DFT results

HSE06 run on β-Si3N4 [P63/m, hexagonal], substitutional phosphorus impurity at the silicon site paired with a substitutional carbon impurity at the nitrogen site, minimum-energy configuration at every charge state (remark: the pair may not be bound; not checked against measurements) finished: ε(0/-2) − E_VBM at ΔV/V = -1.5% (hydrostatic) = 4.872 eV, ε(0/-2) − E_VBM at ΔV/V = +1.5% (hydrostatic) = 4.733 eV, defect level E(0/-2) − Ev, (001) biaxial strain of -2% = 4.996 eV, defect level E(0/-2) − Ev, (001) biaxial strain of +2% = 4.554 eV, Fermi level above EV at which the stable charge state changes between 0 and -2, for the lowest-energy defect orientation at -1% strain under uniaxial stress along [100] = 4.810 eV, Fermi level above EV at which the stable charge state changes between 0 and -2, for the lowest-energy defect orientation at +1% strain under uniaxial stress along [100] = 4.759 eV
HSE06 run on HfO2 [Pca21], Mg on Hf's site next to Si on Hf's site, in its lowest form at each charge (remark: the supercell may bias an open shell's anisotropy; its two charges lie on unlike sites or axes; not checked against measurements) finished: ε(-2/-3) − E_VBM at ΔV/V = -1.5% (hydrostatic) = 5.345 eV, ε(-2/-3) − E_VBM at ΔV/V = +1.5% (hydrostatic) = 4.997 eV, defect level E(-2/-3) − Ev, (001) biaxial strain of -2% = 5.665 eV, CTL (-2/-3) referenced to the valence band edge at -1% strain, uniaxial loading along [100] = 5.186 eV, CTL (-2/-3) referenced to the valence band edge at +1% strain, uniaxial loading along [100] = 5.148 eV
HSE06 run on β-Ga2O3 [C2/m], Li on Ga's site next to interstitial H, in its lowest form at each charge (remark: the supercell may bias an open shell's anisotropy; not checked against measurements) finished: ε(0/-1) − E_VBM at ΔV/V = -1.5% (hydrostatic) = 1.320 eV, ε(0/-1) − E_VBM at ΔV/V = +1.5% (hydrostatic) = 1.358 eV, defect level E(0/-1) − Ev, (001) biaxial strain of -2% = 1.251 eV, defect level E(0/-1) − Ev, (001) biaxial strain of +2% = 1.354 eV, CTL (0/-1) referenced to the valence band edge at -1% strain, uniaxial loading along [100] = 1.306 eV, CTL (0/-1) referenced to the valence band edge at +1% strain, uniaxial loading along [100] = 1.372 eV
HSE06 run on 4H-SiC [P63mc, hexagonal], oxygen interstitial defect paired with a substitutional arsenic impurity at the silicon site, minimum-energy configuration at every charge state (remark: not checked against measurements) finished: ε(+1/-1) − E_VBM at ΔV/V = -1.5% (hydrostatic) = 2.162 eV, ε(+1/-1) − E_VBM at ΔV/V = +1.5% (hydrostatic) = 2.169 eV, defect level E(+1/-1) − Ev, (001) biaxial strain of -2% = 2.266 eV, defect level E(+1/-1) − Ev, (001) biaxial strain of +2% = 1.890 eV, Fermi level above EV at which the stable charge state changes between +1 and -1, for the lowest-energy defect orientation at -1% strain under uniaxial stress along [100] = 2.146 eV, Fermi level above EV at which the stable charge state changes between +1 and -1, for the lowest-energy defect orientation at +1% strain under uniaxial stress along [100] = 2.100 eV
HSE06 run on diamond cubic Si [Fd-3m], interstitial Sc, in its lowest form at each charge (remark: the spin is unsure) finished: ε(+1/0) − E_VBM at ΔV/V = -1.5% (hydrostatic) = 0.900 eV, ε(+1/0) − E_VBM at ΔV/V = +1.5% (hydrostatic) = 0.952 eV, charge transition level ε(+1/0) relative to the VBM at -2% biaxial strain in the (001) plane, most favorable defect orientation = 0.849 eV, Fermi level above EV at which the stable charge state changes between +1 and 0, for the lowest-energy defect orientation at -1% strain under uniaxial stress along [110] = 0.846 eV, Fermi level above EV at which the stable charge state changes between +1 and 0, for the lowest-energy defect orientation at +1% strain under uniaxial stress along [110] = 0.906 eV
HSE06 run on monoclinic ZrO2 [P21/c, monoclinic], hydrogen interstitial defect paired with a substitutional fluorine impurity at the oxygen site, minimum-energy configuration at every charge state (remark: the pair may not be bound; not checked against measurements) finished: ε(+2/0) − E_VBM at ΔV/V = -1.5% (hydrostatic) = 3.800 eV, ε(+2/0) − E_VBM at ΔV/V = +1.5% (hydrostatic) = 3.801 eV, defect level E(+2/0) − Ev, (001) biaxial strain of +2% = 3.775 eV, CTL (+2/0) referenced to the valence band edge at -1% strain, uniaxial loading along [100] = 3.826 eV, CTL (+2/0) referenced to the valence band edge at +1% strain, uniaxial loading along [100] = 3.759 eV